{"compound": "HfO₂(1̄11) (monoclinic, hydroxylated, terminal OH 2.3/nm², bridging OH 2.3/nm²)", "system": "reaction O-H* + Hf(NEtMe)4 → O-Hf(NEtMe)3* + HNEtMe (Hf(NEtMe)4 = tetrakis(ethylmethylamido)hafnium), 1.31 nm² supercell", "method": "ωB97M-V//r2SCAN+rVV10", "remark": "r2SCAN+rVV10 missed its lab check on barriers", "Ea from the adsorbed state [eV]": 0.24, "ETS relative to the separated reactants [eV]": -2.53}